{"formula": "ordered Sn₀.₃₇₅Ge₀.₂₅Si₀.₃₇₅", "sg": "#156", "case": "under 1.5 GPa", "xc": "DFT (r2SCAN)", "lattice parameter a [Å]": 4.113, "c [Å]": 13.85, "calculated density [g/cm³]": 4.794, "average nearest-neighbor distance [Å]": 2.493, "minimum first-shell distance around Ge [Å]": 2.411, "longest Ge bond length in the first coordination shell [Å]": 2.649}
{"formula": "Co4Al3Ge", "sg": "P4/mmm", "case": "-1% biaxial strain in the (001) plane", "xc": "optB86b-vdW", "net magnetization [μB per atom]": 0.2}